Computed values

A Zn atom (bonded to 4 O; 3.96 Å from the defect) at interstitial H (charge -1; as H on metal; nearest metals Ga at 1.6 Å, Ga at 2.4 Å, Zn at 2.4 Å, Zn at 2.9 Å and In at 3.2 Å) in amorphous InGaZnO_x (In/Ga/Zn molar ratio 5/1/6) was studied in DFT-r2SCAN (remark: such values missed their lab check; a learned potential made the glass; usually not the lowest form at this charge), where its zinc-67 quadrupolar coupling C_Q equals 12.7 MHz and its asymmetry ηQ of the quadrupole coupling tensor equals 0.55. A Zn atom (bonded to 4 O; 2.71 Å from the defect) at interstitial H (charge -1; as a hydroxyl; nearest metals In at 2.6 Å, Zn at 2.6 Å, In at 2.6 Å, In at 2.6 Å and Zn at 2.7 Å) in amorphous In-Ga-Zn oxide (In:Ga:Zn = 2:1:1) was studied in LAK on r2SCAN geometries (remark: such values missed their lab check; a learned potential made the glass; it may ionize in a larger cell; metals trap two of the electrons, and in HSE06 such forms are almost never as stable as charge +1), where its zinc-67 quadrupolar coupling C_Q equals 18.3 MHz. A Zn atom (bonded to 4 O; 3.12 Å from the defect) at interstitial H (charge -1; as a hydroxyl; nearest metals Zn at 2.4 Å, Zn at 2.4 Å, Zn at 2.6 Å, Zn at 2.6 Å and Zn at 2.7 Å) in non-crystalline Ga-Zn oxide of metal composition Ga:Zn = 1:5 was studied in LAK on r2SCAN geometries (remark: such values missed their lab check; a learned potential made the glass; metals trap two of the electrons, and in HSE06 such forms are almost never as stable as charge +1; includes a lasting rearrangement of the glass), where its zinc-67 quadrupolar coupling C_Q equals 24.1 MHz. A Zn atom (bonded to 4 O; 3.37 Å from the defect) at interstitial H (charge -1; as H on metal; nearest metals Ga at 1.6 Å, Zn at 1.9 Å, Zn at 2.6 Å, Ga at 2.7 Å and Ga at 3.1 Å) in amorphous InGaZnO_x (In/Ga/Zn molar ratio 1/3/6) was studied in HSE06 on r2SCAN geometries (remark: such values missed their lab check; a learned potential made the glass; usually not the lowest form at this charge), where its zinc-67 quadrupolar coupling C_Q equals 36.1 MHz. Within HSE06 on r2SCAN geometries, a Zn atom (bonded to 5 O; 3.68 Å from the defect) at interstitial H (charge -1; as H on metal; nearest metals Zn at 1.7 Å, Zn at 1.7 Å, Zn at 2.7 Å, In at 2.9 Å and Zn at 3.0 Å) in amorphous InGaZnO_x (In/Ga/Zn molar ratio 1/1/2) (remark: such values missed their lab check; a learned potential made the glass; usually not the lowest form at this charge) is found to have a zinc-67 quadrupolar coupling C_Q of 24.2 MHz. Within HSE06 on r2SCAN geometries, a Zn atom (bonded to 4 O at 1.89 to 2.22 Å) in amorphous InGaZnO4 of low density (5.24 g/cm³) (defect-free, quenched sample 3) (remark: such values missed their lab check; a learned potential made the glass) is found to have a zinc-67 quadrupolar coupling C_Q of 37.1 MHz. A Zn atom (with a share of the trapped electrons; neighbours O at 1.95, 2.03 and 2.06 Å; nearest metal In at 2.62 Å; 2.6 Å from the defect) at interstitial H (charge -1; as a hydroxyl; nearest metals Zn at 2.5 Å, Zn at 2.5 Å, Zn at 2.6 Å, Zn at 2.6 Å and In at 2.7 Å) in non-crystalline In-Zn oxide of metal composition In:Zn = 1:2 was studied in LAK on r2SCAN geometries (remark: such values missed their lab check; a learned potential made the glass; it may ionize in a larger cell; metals trap two of the electrons, and in HSE06 such forms are almost never as stable as charge +1), where its zinc-67 quadrupolar coupling C_Q equals 18.7 MHz and its asymmetry ηQ of the quadrupole coupling tensor equals 0.79. Within DFT-r2SCAN, a Zn atom (bonded to 5 O; 3.67 Å from the defect) at interstitial H (charge +1; as a hydroxyl; nearest metals In at 2.6 Å, Zn at 2.6 Å, In at 2.7 Å, In at 2.9 Å and In at 3.0 Å) in non-crystalline In-Zn oxide of metal composition In:Zn = 1:1 (remark: such values missed their lab check; a learned potential made the glass; includes a lasting rearrangement of the glass) is found to have a zinc-67 quadrupolar coupling C_Q of -25.7 MHz and an asymmetry ηQ of the quadrupole coupling tensor of 0.18. A Zn atom (bonded to 4 O; 3.89 Å from the defect) at an O vacancy holding one H (charge -1; as H on metal; the missing O was bonded to 3 In and 1 Ga; nearest metals Ga at 1.6 Å, In at 2.2 Å, In at 2.4 Å, In at 2.5 Å and Ga at 3.4 Å) in amorphous InGaZnO_x (In/Ga/Zn molar ratio 2/1/2) was studied in LAK on r2SCAN geometries (remark: such values missed their lab check; a learned potential made the glass; it may ionize in a larger cell; metals trap two of the electrons, and in HSE06 such forms are almost never as stable as charge +1; includes a lasting rearrangement of the glass), where its zinc-67 quadrupolar coupling C_Q equals 27.0 MHz. A Zn atom (bonded to 4 O; 3.87 Å from the defect) at an O vacancy (charge 0; the missing O was bonded to 3 In and 1 Zn; nearest metals In at 1.7 Å, In at 1.9 Å, Zn at 2.2 Å, In at 2.7 Å and In at 3.5 Å) in amorphous InGaZnO_x (In/Ga/Zn molar ratio 5/1/3) was studied in HSE06 on r2SCAN geometries (remark: such values missed their lab check; a learned potential made the glass), where its zinc-67 quadrupolar coupling C_Q equals 18.2 MHz. A Zn atom (bonded to 4 O; 3.42 Å from the defect) at an O vacancy holding two H (charge +2; as one H on metal and a hydroxyl; the missing O was bonded to 2 Ga and 1 Zn; nearest metals Ga at 1.8 Å, Ga at 1.9 Å, Zn at 2.3 Å, Zn at 2.7 Å and Zn at 3.6 Å) in amorphous Ga-Zn oxide (Ga:Zn = 1:2) was studied in HSE06 on r2SCAN geometries (remark: such values missed their lab check; a learned potential made the glass), where its zinc-67 quadrupolar coupling C_Q equals -18.3 MHz. A Zn atom (bonded to 5 O; 3.91 Å from the defect) at interstitial H (charge +1; as a hydroxyl; nearest metals In at 2.7 Å, Ga at 2.7 Å, In at 2.7 Å, In at 2.8 Å and In at 2.9 Å) in amorphous InGaZnO_x (In/Ga/Zn molar ratio 4/1/1) was studied in LAK on r2SCAN geometries (remark: such values missed their lab check; a learned potential made the glass), where its zinc-67 quadrupolar coupling C_Q equals 27.2 MHz. Within HSE06 on r2SCAN geometries, a Zn atom (bonded to 4 O; 2.36 Å from the defect) at an O vacancy holding one H (charge -1; as H on metal; the missing O was bonded to 2 In, 1 Ga and 1 Zn; nearest metals Ga at 2.1 Å, In at 2.1 Å, Zn at 2.4 Å, In at 2.5 Å and In at 3.6 Å) in amorphous InGaZnO_x (In/Ga/Zn molar ratio 3/2/1) (remark: such values missed their lab check; a learned potential made the glass; metals trap two of the electrons, and in HSE06 such forms are almost never as stable as charge +1; includes a lasting rearrangement of the glass) is found to have a zinc-67 quadrupolar coupling C_Q of 18.5 MHz. Within DFT-r2SCAN, a Zn atom (bonded to 4 O; 2.14 Å from the defect) at an O vacancy (charge 0; the missing O was bonded to 2 In, 1 Ga and 1 Zn; nearest metals Ga at 1.6 Å, In at 1.7 Å, Zn at 2.1 Å, In at 2.5 Å and In at 3.5 Å) in amorphous InGaZnO_x (In/Ga/Zn molar ratio 2/3/1) (remark: such values missed their lab check; a learned potential made the glass) is found to have a zinc-67 quadrupolar coupling C_Q of 32.1 MHz and an asymmetry ηQ of the quadrupole coupling tensor of 0.62. A Zn atom (bonded to 4 O; to 5 O without the defect; 2.62 Å from the defect) at interstitial H (charge -1; as H on metal; nearest metals Zn at 1.7 Å, Zn at 1.9 Å, In at 2.5 Å, Zn at 2.6 Å and Zn at 2.7 Å) in amorphous In-Zn oxide (In:Zn = 1:5) was studied in HSE06 on r2SCAN geometries (remark: such values missed their lab check; a learned potential made the glass; usually not the lowest form at this charge), where its zinc-67 quadrupolar coupling C_Q equals -11.7 MHz. A Zn atom (bonded to 4 O; to 5 O without the defect; 3.93 Å from the defect) at an O vacancy holding one H (charge -1; as H on metal; the missing O was bonded to 1 In and 3 Zn; nearest metals In at 1.4 Å, Zn at 1.8 Å, Zn at 2.1 Å, Zn at 2.7 Å and Zn at 3.3 Å) in non-crystalline In-Zn oxide of metal composition In:Zn = 1:3 was studied in HSE06 on r2SCAN geometries (remark: such values missed their lab check; a learned potential made the glass; it may ionize in a larger cell; metals trap two of the electrons, and in HSE06 such forms are almost never as stable as charge +1; the sign means little, as η is near 1), where its zinc-67 quadrupolar coupling C_Q equals -17.8 MHz. Within HSE06 on r2SCAN geometries, a Zn atom (neighbours O at 1.92, 1.94, 1.97 and 1.99 Å; nearest metal Ga at 3.16 Å; 2.46 Å from the defect) at interstitial H (charge +1; as a hydroxyl; nearest metals Zn at 2.5 Å, Zn at 2.7 Å, Ga at 2.8 Å, In at 2.8 Å and In at 2.9 Å) in amorphous In-Ga-Zn oxide (In:Ga:Zn = 2:2:1) (remark: such values missed their lab check; a learned potential made the glass) is found to have a zinc-67 quadrupolar coupling C_Q of -13.1 MHz and an asymmetry ηQ of the quadrupole coupling tensor of 0.77. A Zn atom (bonded to 4 O at 1.92 to 2.04 Å) in amorphous InGaZnO_x (In/Ga/Zn molar ratio 2/1/3) (melt-quench model no. 1, without defects) was studied in DFT-r2SCAN (remark: such values missed their lab check; a learned potential made the glass), where its zinc-67 quadrupolar coupling C_Q equals 30.0 MHz and its asymmetry ηQ of the quadrupole coupling tensor equals 0.24. A Zn atom (bonded to 4 O at 1.94 to 2.11 Å) in amorphous InGaZnO_x (In/Ga/Zn molar ratio 1/1/4) (melt-quench model no. 4, without defects) was studied in r2SCAN with semicore states (remark: such values missed their lab check; a learned potential made the glass), where its zinc-67 quadrupolar coupling C_Q equals 20.0 MHz. Within DFT-r2SCAN, a Zn atom (bonded to 4 O at 1.90 to 2.00 Å) in amorphous In-Ga-Zn oxide (In:Ga:Zn = 1:2:1) (defect-free, quenched sample 2) (remark: such values missed their lab check; a learned potential made the glass) is found to have a zinc-67 quadrupolar coupling C_Q of -19.6 MHz and an asymmetry ηQ of the quadrupole coupling tensor of 0.16.